[DFT (LDA)] ZrMoSe2Te2, sheet, on the lattice of ZrVSe2Te2: density of states within about 0.2 eV of the Fermi level = 0.654 states/eV per atom